Simulation summary

| Crystal | Space group | Case | Theory | Remark | Result | expt. |
|---|---|---|---|---|---|---|
| Y4GaN5 | R3m | - | PBEsol | doubtful | harmonic average of the effective mass of holes over crystal directions 5.585 m_e | - |
| LaNdH6 | R-3m, #166 | -2% axial strain in the [11-20] direction | PBE | doubtful | electronic DOS in a window of about ±0.2 eV centered on the Fermi energy 0.169 states/eV per atom; spin polarization near the Fermi level 85.79 % | - |
| CdCu3O4 | Pm, #6 | +2.4% biaxial strain parallel to (001) | PET-OMat-S (machine-learned potential) | - | energy difference ΔE with respect to the unstrained lattice 4.700 meV per atom; direction-averaged in-plane stress σip (positive for tension) 2.524 GPa | - |
| trigonal Te | P3121 | - | PBE+D3(BJ) | doubtful: the gap is so narrow that the bands may be crossed or inverted | theoretical bandgap energy 0.02 eV | band gap = 0.34 eV (direct) |